Q: What does r2SCAN+rVV10 give for the reaction Nb-O + H2S → Nb-SH + H-O of one molecule with one Nb-O bond in amorphous Nb2O5 network (in the product, at one 1.83 Å Nb–O bond picked for a low product, with the attacked Nb bonded to 5 O, and the leaving O to 2 Nb at 109° to the bond) (remark: a learned potential made the glass; other bonds change too; the attacked bond doesn't fully break)?
A: The q_Bader(attacked Nb) is 2.71 e, the atoms-in-molecules (AIM) net charge of the leaving oxygen is -1.31 e, the Bader charge of the sulfur from the molecule is -0.45 e and the net Bader charge on the transferring H is 0.66 e.